Calculated properties

- splitting of chemisorbed CH2C(CH)CH2 into adsorbed CH2C(C)CH2 and a hydrogen adatom on Al-terminated RuAl(100): harmonic transition-state theory on optB88-vdW//rev-vdW-DF2 (remark: the same calculation in rev-vdW-DF2 missed its lab check on barriers; the barrier may be too low, as DFT didn't follow the whole path) log₁₀ of the forward rate constant kf (s⁻¹) at 200 °C -0.3, log₁₀ of the forward rate constant kf (s⁻¹) at 300 °C 2.0, log₁₀ of the forward rate constant kf (s⁻¹) at 400 °C 3.6, log10 of the reverse rate coefficient in s⁻¹ per surface site at 300 °C, for unit coverages of the reacting species 5.2
- splitting of a free SnCl2I molecule into neutral SnClI and Cl fragments: B2GP-PLYP-D3(BJ)//ωB97X-D3(BJ) (remark: not checked against measurements) BDE at 0 K 1.90 eV
- fluorine substituting for oxygen in amorphous InGaZnO4 with a low density of 5.24 g/cm³, charge -1, as a fluoride ion, with two electrons trapped near it, with F bonded to Ga at 1.94 Å, Ga at 2.00 Å: r2SCAN (remark: a learned potential made the glass) highest harmonic frequency from a partial Hessian of the defect atoms only 380 1/cm, Bader charge on that F atom -0.79 e
- the reaction Co(CH2CHCH2)(CO)3(g) + Al(C2H5)3(g) → CoAl(s) + 9/2 C2H4(g) + 3 CO(g) + H2(g): ωB97M-V with measured sublimation enthalpies and rev-vdW-DF2's formation energy of the solid (remark: this method missed its lab check) ΔH_rxn(298 K) 1.53 eV
- CH2OH* → CHOH* + H* on the Si-terminated (10-11) surface of hexagonal MoSi2: optB88-vdW//rev-vdW-DF2 (remark: not checked against measurements; the surface itself rearranges) reaction energy for separately adsorbed reactants and products 0.14 eV
- amorphous indium gallium oxide with an atomic In:Ga ratio of 1:5, Ga atom (bonded to 4 O; 3.75 Å from the defect) at an O vacancy holding one H (charge -1; as H on metal; the missing O was bonded to 3 Ga; nearest metals Ga at 1.6 Å, In at 1.8 Å, Ga at 2.1 Å, Ga at 3.1 Å and Ga at 3.4 Å): LAK on r2SCAN geometries (remark: such values missed their lab check; a learned potential made the glass; metals trap two of the electrons, and in HSE06 such forms are almost never as stable as charge +1; the sign means little, as η is near 1) ⁷¹Ga C_Q 17.6 MHz
- clean (100) surface of TiN, MoOCl4 adsorbed on a full inhibitor layer of pyridine (bound by pyridine → C5H4N* + ½ H2; 4.5 per nm²), less one molecule per cell,, 1.78 nm² supercell: optB88-vdW//r2SCAN+rVV10 (remark: not checked against measurements) non-dissociative adsorption energy (negative if bound) -2.81 eV
- HfAl (space group Cmcm), Hf vacancy (V_{Hf}): RPBE + dilute-defect thermodynamics with r2SCAN vibrations (remark: the same calculation in r2SCAN missed its lab check on diffusion in compounds) log10 ceq (per lattice site) at 400 °C, stoichiometric composition -19.1, log10 of the equilibrium defect concentration per lattice site at 400 °C with 0.2 at.% excess Al -16.3, log10 of the equilibrium defect concentration per lattice site at 400 °C with 0.2 at.% excess Hf -22.0